Calculated properties

Compound & Functional & Remark & E(chemisorbed) − E(free gas) [eV] \\
\hline
lone N$_2$ molecule on free-standing monolayer 1H-MoS$_2$ with one Mo and its full shell of six S neighbours removed & r2SCAN+rVV10 & r2SCAN+rVV10 missed its lab check on the few such cases measured; the empty opening is metastable; one such state, which may not be the lowest & -2.04 \\